Calculated properties

Task: estimate the PBEsol+DMFT result for a (110) slab of Ti$_{3}$Se$_{4}$ [C2/m] (10.0 Å thick layer).
Answer: largest long-lived d-shell local moment in the paramagnetic state 0.465 μB, maximum short-time (τ = 0) d-shell moment 1.624 μB and ratio of the quasiparticle effective mass to the band mass 1.421